First-principles data

OFR2 run on LaNi4Si2(101) surface (I4/mcm), 12.8 Å slab finished: D(E) averaged from about 0.2 eV below to about 0.2 eV above EF = 0.666 states/eV per atom
PET-OMat-S (machine-learned potential) run on ordered Zr2.5Ti1.5PdAu (Imm2) finished: modulus of rigidity (Hill average) = 31.97 GPa, modulus of elasticity (Hill average) = 87.99 GPa, maximum zone-centre vibrational frequency of the computational cell = 237.8 cm-1, Zr4PdAu–Ti4PdAu mixing energy (P4/mmm endmembers as reference) = 27.86 meV atom⁻¹, ν (Hill average) = 0.376, vL (polycrystal) = 4.318 km/s